First-principles data

According to r2SCAN meta-GGA, the (061) face of YFeGeSi [No. 63] has a surface energy of 1.00 J/m².

At the r2SCAN+rVV10 level, AgCuZnGeTe4 [No. 82] shows a volume of 28.4 Å³ per atom.

At the r2SCAN+rVV10 level, Sn2SbO6 [No. 9] shows a formation energy of -1.80 eV per atom.

At the r2SCAN meta-GGA level, Ba2FeN [No. 140] shows a volume of 29.8 Å³ per atom.

At the r2SCAN+rVV10 level, Ni2Sc2Te5 [Cm] shows a largest atomic moment of 0.96 μB, a magnetisation of 0.00 T and a size of the spin polarisation at Fermi level of 17 %.

According to r2SCAN+rVV10, MnFeSnSe3 [No. 6] has a volume of 23.0 Å³ per atom.

According to r2SCAN+rVV10, high-pressure monoclinic niobium trisulfide has a shear modulus of 31 GPa and a Young's modulus of 75 GPa.

At the r2SCAN meta-GGA level, L10 CoNi shows a shear modulus of 91 GPa and a Young's modulus of 240 GPa. Experiment gives CoNi (fcc, Fm-3m) a shear modulus of 69.6 GPa and a Young's modulus of 183.4 GPa (tensile test).